First-principles data

We ran optB88-vdW//r²SCAN+rVV10 on the reaction O-H* + RuCp2 → O-Ru(C5H5)* + CpH (RuCp2 = bis(cyclopentadienyl)ruthenium) at a full inhibitor layer of trimethoxy(propyl)silane (bound by Si(nPr)(OMe)3 + H* → SiC5H13O2* + CH4O; 2.8 per nm²), less one molecule per cell, on non-crystalline SiO2 with 4.1 surface OH groups per square nanometer (in-plane cell area 1.45 nm²) (remark: not checked against measurements; one patch of a glass that a learned potential made; the slab has a lower form) and found that its energy of the transition state with respect to the separated reactants is 1.44 eV, its transition-state energy relative to the adsorbed state is 2.41 eV, its change in transition-state energy on inhibition, inhibited minus uninhibited, most favourable site on each surface is 1.19 eV, its final-state energy with products adsorbed, relative to reactants at infinite separation is 0.55 eV and its reaction energy from the separated reactants to the separated products is 1.64 eV.